{"compound": "the aqueous cleavage of the Si-Si bond of Si(OSiH3)(SiH3)(OH)-SiH3 (a cluster model of silicon with oxygen) by OH⁻", "system": "3 further explicit waters, etchant at 1 mol/L, associative path", "method": "PBE0-D3(BJ)/SMD//B3LYP-D4", "remark": "this method missed its lab check; the change with temperature is unreliable", "log10 of the Eyring rate constant per bond (s⁻¹) at 80 °C and 1 M etchant": 4.7}
{"compound": "SiH₂ adsorbate on the (0001) surface of α-quartz SiO₂ with a geminal silanol coverage of 9.7 per nm²", "system": "coverage 0.70 per nm², intact", "method": "r2SCAN+rVV10", "sum of the net atomic Bader charges over the adsorbate [e]": 0.17, "adsorption-induced vacuum level shift [eV]": 0.27}